| compound | case | theory | remark | E$_{ads}$ (negative for stable adsorption) [eV] |
|---|---|---|---|---|
| Hf(OMe)4 adsorbed on amorphous SiO2 with 4.1 Si-CH3 per nm² | molecular adsorption, coverage 0.69 nm⁻² | RPBE-D3//r2SCAN+rVV10 | not checked against measurements; one small patch, and a learned potential made the glass; counts from the monomer, though the vapour can be largely dimers | -0.48 |
| SO$_2$/Si(100)-(2×1)-H (one H bonded to each dimer atom) | molecular adsorption, coverage 0.85 nm⁻² | ωB97M-V//r2SCAN+rVV10 | not checked against measurements; at best metastable, as a reacted form is lower in r2SCAN+rVV10 | -0.25 |